First-principles data

- H-covered Si(001)-2×1, strained by +1.5% in its plane, neutral Sb atom on Si's site, 2.44 nm² cell: r2SCAN+rVV10 mean length of the Sb atom's bonds to the host (in the top atomic layer) 2.60 Å, mean length of the Sb atom's bonds to the host (in the second atomic layer) 2.60 Å, mean length of the Sb atom's bonds to the host (in the top atomic layer, without that site's H) 2.64 Å